r²SCAN, with a whole hole run on Sr2RhO4 (I4/mmm), element: O, hole: whole (remark: may be 1 to 2 eV off in a magnet with no gap) finished: first inflection of the O K edge with a whole hole = 529.3 eV, first peak of the O K edge with a whole hole = 530.5 eV, tallest peak of the O K edge with a whole hole = 536.0 eV